Within HSE, an N atom (bonded to 1 Si at 1.91 Å and 3 Ga at 1.97 to 2.17 Å; 5.1 Å from the defect's centre; 0.6 Å into the Al0.25Ga0.75N from the interface at the N face (000-1) of Al0.25Ga0.75N) at an N vacancy (charge +3; 2.3 Å into the amorphous Si3N4 from the interface at the N face (000-1) of Al0.25Ga0.75N) in a stack of slab of Al0.25Ga0.75N with Si3N4-covered polar faces (remark: one small model of the interface; includes a wider rearrangement of the stack) is found to have a ground-state intrinsic atomic orbital (IAO) charge on the nitrogen atom of -0.88 e.